| formula | symmetry | functional | result |
|---|---|---|---|
| As5Te7I | Cm | r²SCAN+rVV10 | bulk modulus 22 GPa |
| rhombohedral Pd₂AgB | R3m | r2SCAN | interband ε2 (3 eV) 7.6; interband ε2 (5 eV) 6.1 |